Simulation summary

1. amorphous In-Ga oxide (In:Ga = 1:5), Ga atom (with a share of the trapped electrons; neighbours O at 1.84, 1.91 and 1.97 Å; nearest metal Ga at 2.43 Å; 1.39 Å from the defect) at an O vacancy with one H 2.9 Å away (charge -1; as H on metal; the missing O was bonded to 4 Ga; the metals nearest to the vacant site are Ga at 1.4 Å, Ga at 1.5 Å, Ga at 2.4 Å, Ga at 3.5 Å and Ga at 3.8 Å): r2SCAN ΔSCF (remark: not checked against measurements; a learned potential made the glass; metals trap two of the electrons, and in HSE06 such forms are almost never as stable as charge +1; without the cell's charged background, about 0.2 eV higher per unit of positive charge) ΔE$_{B}$(Ga 2p) with respect to the pristine-film Ga average -0.66 eV
2. amorphous Ga-Zn oxide (Ga:Zn = 2:1), Ga atom (neighbours O at 1.80, 1.84, 1.87 and 1.88 Å; nearest metal Ga at 2.93 Å; 2.28 Å from the defect) at interstitial H (charge +1; as a hydroxyl; nearest metals Ga at 2.3 Å, Ga at 2.4 Å, Ga at 2.6 Å, Ga at 3.3 Å and Ga at 3.3 Å): r2SCAN ΔSCF (remark: not checked against measurements; a learned potential made the glass; without the cell's charged background, about 0.2 eV higher per unit of positive charge) ΔE$_{B}$(Ga 2p) with respect to the pristine-film Ga average 0.09 eV
3. amorphous In-Ga mixed oxide with a molar In-to-Ga ratio of 1:2, Ga atom (with a share of the trapped electrons; neighbours O at 1.89, 1.92 and 2.04 Å; nearest metal Ga at 2.41 Å; 1.59 Å from the defect) at an O vacancy (charge 0; the missing O was bonded to 3 Ga; nearest metals Ga at 1.6 Å, Ga at 2.0 Å, Ga at 2.1 Å, In at 3.3 Å and Ga at 3.4 Å): LAK ΔSCF on r2SCAN geometries (remark: not checked against measurements; a learned potential made the glass; includes a lasting rearrangement of the glass) ΔE$_{B}$(Ga 2p) with respect to the pristine-film Ga average -0.35 eV
4. SiO$_{2}$ on (1$\bar{1}$00)-oriented GaN, Ga atom (bonded to 3 N at 1.98 to 2.03 Å and 1 Ga at 2.62 Å; 1.8 Å from the defect's centre; 3.8 Å into the GaN from the interface) at an N vacancy (charge -1; 4.4 Å into the GaN from the interface) in a stack: HSE06 ΔSCF (remark: atoms' shifts narrowly missed their lab check; one small model of the interface) Ga 2p binding energy shift referenced to the average in the interior of defect-free GaN -0.98 eV
5. non-crystalline Ga$_{2}$O$_{3}$, Ga atom (neighbours O at 1.84, 1.84, 1.89, 2.00 and 2.11 Å; nearest metal Ga at 2.96 Å), quenched structure 7, no defects: r2SCAN ΔSCF (remark: not checked against measurements; a learned potential made the glass) ΔE$_{B}$(Ga 2p) with respect to the pristine-film Ga average 0.05 eV
6. amorphous Ga-Zn oxide (Ga:Zn = 5:1), nearest metal to an H on metal at an O vacancy holding two H (charge 0): r2SCAN ΔSCF (remark: not checked against measurements; a learned potential made the glass; some sites include a lasting rearrangement of the glass) average Ga 2p binding energy shift for 16 sites occupied by Ga, with respect to the Ga average in the defect-free film -0.11 eV, lowest Ga 2p binding energy shift among 16 Ga sites with respect to the Ga average in the defect-free film -0.49 eV, Ga 2p BE shift vs. the defect-free film's Ga mean (highest of 16 sites occupied by Ga) 0.23 eV, 1σ spread of the Ga 2p core-level binding-energy shift over 16 sites where that atom is Ga 0.22 eV, Ga 2p core-level binding energy shift relative to the Ga average in the defect-free film, averaged over the 6 sites bonded to 3 O and 1 H -0.08 eV, Ga 2p core-level binding energy shift relative to the Ga average in the defect-free film, averaged over the 3 sites bonded to 3 O and 2 H 0.16 eV
7. amorphous In-Ga-Zn oxide (In:Ga:Zn = 3:1:1), Ga atom (with a share of the trapped electrons; neighbours O at 1.88, 1.90 and 1.96 Å; nearest metal In at 2.71 Å; 1.75 Å from the defect) at an O vacancy with one H 2.7 Å away (charge -1; as H on metal; the missing O was bonded to 2 In and 1 Ga; the metals nearest to the vacant site are In at 1.5 Å, Ga at 1.7 Å, In at 2.9 Å, Zn at 3.2 Å and In at 3.3 Å): LAK ΔSCF on r2SCAN geometries (remark: not checked against measurements; a learned potential made the glass; metals trap two of the electrons, and in HSE06 such forms are almost never as stable as charge +1; includes a lasting rearrangement of the glass; without the cell's charged background, about 0.2 eV higher per unit of positive charge) ΔE$_{B}$(Ga 2p) with respect to the pristine-film Ga average -0.21 eV